{"formula": "Pb2ZrTiO6", "sg": "R3m", "case": "palladium at an interstitial site, each chemical potential set to the energy per atom of the pure element", "xc": "r2SCAN with HSE06 band edges", "remark": "a lower state may be missing; not checked against measurements", "defect formation energy E^f for a mid-gap Fermi level [eV]": 2.33, "equilibrium charge state for a mid-gap Fermi level [e]": 2}
{"formula": "rutile SnO2", "case": "substitutional tungsten impurity at the tin site, charge +1, spin 1/2, about D2h symmetry, nucleus: Sn with 6 O at 2.05 to 2.10 Å, 3.22 Å from the atom with the most spin, mean of 2 alike", "xc": "r2SCAN on HSE06 geometries", "remark": "sensitive to the k-mesh", "spin density integrated over the atom's Voronoi cell [electrons]": 0.027}
{"formula": "amorphous In-Zn oxide (In:Zn = 1:2)", "case": "Zn atom (bonded to 5 O; to 4 O without the defect; 2.31 Å from the defect) at an O vacancy (charge +2; the missing O was bonded to 1 In and 3 Zn; nearest metals Zn at 1.9 Å, Zn at 2.3 Å, In at 2.3 Å, Zn at 2.6 Å and Zn at 2.9 Å)", "xc": "DFT (r2SCAN)", "remark": "such values missed their lab check; a learned potential made the glass", "C_Q (e²qQ/h) of ⁶⁷Zn [MHz]": -25.5, "quadrupolar asymmetry parameter η_Q": 0.73}
{"formula": "Si", "sg": "Fd-3m", "case": "Se on Si's site at the 90° Shockley partial, Burgers vector 1/6⟨112⟩, line along ⟨110⟩, glide plane (111), core structure: glide set, with the double-period reconstruction, one defect per 15.4 Å of line", "xc": "DFT (r2SCAN)", "remark": "this method missed its lab check", "defect–dislocation interaction energy, attraction counted as positive, Fermi energy 0.07 eV above the valence band edge [eV]": 0.51, "defect–dislocation interaction energy, attraction counted as positive, Fermi energy 0.59 eV above the valence band edge [eV]": 1.04}
{"formula": "GaN", "case": "vacancy-manganese pair (V_Ga–Mn_Ga), charge +1, spin 2, about C1 symmetry, nucleus: Ga with 4 N at 1.93 to 1.97 Å, 6.1 Å from the atom with the most spin", "xc": "hybrid DFT (HSE06)", "remark": "a state with opposed spins is lower; the ground state is unsure; the isotropic part lacks core polarization", "gallium-69 hyperfine parameter along the principal axis of weakest coupling [MHz]": -23.0, "middle principal value of A(⁶⁹Ga) by magnitude [MHz]": -23.5, "largest-magnitude principal value of the ⁶⁹Ga hyperfine tensor [MHz]": -23.6}
{"formula": "non-crystalline Si2N2O with functional groups at areal densities of 1.7 nm⁻² (NH2), 3.4 nm⁻² (OH) and 3.4 nm⁻² (NH)", "case": "etch step (*O)2Si(OH)2 + H2O(g) → (*O)Si(OH)3 + *OH (H2O breaking the Si-O back bond; once the site has reacted with 1 H2O), reacting Si initially has O nearest neighbors at 1.60, 1.63, 1.63 and 1.63 Å and loses its bond to the one at 1.60 Å, 1.18 nm² cell", "xc": "HSE06-D3(BJ)//r2SCAN+rVV10", "remark": "one patch of a glass that a learned potential made; one site of one small amorphous model; the surface is metastable, as it has a lower form", "computed pre-reaction bandgap of the thin slab with surface states [eV]": 5.28, "pre-reaction highest occupied energy level of the slab with respect to vacuum [eV]": -6.56, "slab conduction band minimum (CBM) including surface states, relative to vacuum, before reaction [eV]": -1.28, "computed gap between the highest occupied and lowest unoccupied levels of the thin slab at the TS, including surface states [eV]": 5.27}
{"formula": "Ge(100)(2×1) with two H atoms per dimer (one on each Ge)", "case": "etch step (*Ge)2(*GeH)Ge• + CHF3(g) → (*Ge)2(*GeH)GeF + CHF2(g) (the dangling bond taking F from CHF3), in-plane cell area of 1.28 nm²", "xc": "r2SCAN+rVV10", "remark": "this method missed its lab check on barriers; semilocal DFT tends to lower or remove radicals' barriers", "ΔE‡ relative to the adsorbed reactants [eV]": 1.43, "ΔE‡ measured from the separated reactants [eV]": 1.22, "transition-state energy relative to the adsorbed products [eV]": 0.85, "overall activation barrier including desorption (largest uphill energy difference from any state to a later one) [eV]": 1.43}
{"formula": "α-Al2O3", "sg": "R-3c", "case": "Si on Al's site next to interstitial H, net spin 1 μB at charge -1 and 0 μB at charge -2, in a metastable form at charge -1", "xc": "DFT (r2SCAN)", "remark": "it has rearranged away from the named sites; such barriers missed their lab check, and real ones can be far lower", "electron capture barrier E_b (classical, CCD, initial charge state q = -1) [eV]": 0.06, "Marcus barrier for electron capture in charge state -1 [eV]": 0.06, "Marcus-theory energy barrier to hole capture, initial charge -2 [eV]": 1.66}
{"formula": "surface reaction cyclo[CH(SiH)CHCHCHCH]* → (C5H5)* + SiH* over the Co/Si-terminated (110) plane of CoSi2", "xc": "RPBE//rev-vdW-DF2", "remark": "not checked against measurements", "ΔE_r (each adsorbed species calculated separately) [eV]": -0.63}
{"formula": "bare (110)-oriented GaAs substrate", "case": "etch step F2(g) → F (on 1 As) + F (on 1 Ga) (F2 breaking its F-F bond), in-plane cell area of 1.35 nm²", "xc": "r2SCAN+rVV10", "remark": "not checked against measurements", "ΔE (separated reactants → product) [eV]": -6.21}
{"formula": "TiN(111), with a full layer of NH in the places of the next N", "case": "O atom (bonded to C and Al; accepting an H bond from N) of intact adsorbed AlMe2(OiPr), coverage 1.08 per nm²", "xc": "r2SCAN ΔSCF on r2SCAN+rVV10 geometries", "remark": "not checked against measurements; an idealized termination", "initial-state part of the O 1s shift (relative to O bonded to C and Al in gaseous AlMe2(OiPr), after adding the adsorbate-free surface's work function) [eV]": -1.49}
{"formula": "Sn substituting for Al at the coincidence interface of Al-terminated θ-CuAl2(001) with two sheets of graphene", "case": "one solute atom per 1.08 nm², matched at 3:20 surface cells, rotated by 15°, graphene strained by 3.5% and -0.4%", "xc": "rev-vdW-DF2", "remark": "the same calculation in r2SCAN missed its lab check; an idealized interface, with no sites tried inside the graphene", "change in ideal work of separation per segregant atom, Rice-Wang thermodynamic model, segregant on the CuAl2 fracture surface (negative if embrittling) [eV]": -0.13}
{"formula": "H-covered AlN(000-1)", "case": "reaction InCH3(g) + H* → InH(CH3)* (insertion in a surface bond) at a surface N atom, H on three top atoms in four, 1.00 nm² cell", "xc": "r2SCAN+rVV10", "remark": "not checked against measurements", "E_ads before reaction (negative = bound) [eV]": -1.24, "product energy relative to the isolated reactants [eV]": -1.01}
{"formula": "Zn and Ti co-doped wurtzite Al0.67Sc0.33N (8.33% and 8.33% of cation sites, respectively)", "case": "stress-free, one Al24Sc16Ti4Zn4N48 SQS, most favourable unconstrained ferroelectric reversal path identified in a cell of 48 f.u.", "xc": "DFT (r2SCAN)", "remark": "not checked against measurements", "energy barrier for polarization reversal [meV per formula unit]": 48.5}
{"formula": "MgO", "case": "hydrogen-sodium pair (H_i–Na_Mg), q = 0", "xc": "DFT (r2SCAN)", "Bader charge of one O atom 1.6 Å from the defect center [e]": -1.48, "avg. Bader charge (2 O sites, 2.1 Å from defect center) [e]": -1.65, "avg. Bader charge (2 O sites, 2.5 Å from defect center) [e]": -1.65, "avg. Bader charge (2 Mg sites, 2.6 Å from defect center) [e]": 1.67, "Bader charge of one Mg atom 2.7 Å from the defect center [e]": 1.67, "avg. Bader charge (2 Mg sites, 2.8 Å from defect center) [e]": 1.67}
{"formula": "trigonal LiNbO3", "case": "substitutional hafnium impurity at the niobium site", "xc": "DD-RSH-CAM", "nearest-neighbour Hf–O distance, charge state +1 [Å]": 1.97, "Hf dopant offset from the lattice site at q = +1 [Å]": 0.17}